{"formula": "Zr4NbGa3", "sg": "I4/mmm", "xc": "MACE-MPA-0 (machine-learned potential)", "remark": "without LO-TO splitting", "highest zone-center phonon [cm⁻¹]": 198}
{"formula": "RaSr2PdO5", "sg": "Immm", "xc": "PET-MAD-S 1.6 (machine-learned potential)", "remark": "without LO-TO splitting", "highest zone-center phonon [cm⁻¹]": 604}